Q: What does r2SCAN give for O8Te2Tl2U in P-1?
A: The hole effective mass mh* at 4° to the [1−1−1] axis is 2.4 m₀, the hole effective mass mh* at 14° to the [01−1] axis is 2.7 m₀ and the m* of holes at 22° from the normal to (100) is 8.8 m₀.

Q: What does r²SCAN+rVV10 give for C6H18MgN4O12S2 in P-1?
A: The density-of-states mass of conduction electrons is 8.2 m₀, the effective density of states in the conduction band at 300 K is 5.9e+20 cm⁻³, the energy distance from the lowest conduction band to the next is 0.20 eV, the mh* is 23 m₀, the valence-band density-of-states effective mass is 14 m₀ and the effective density of states at the valence band edge at 300 K is 1.3e+21 cm⁻³.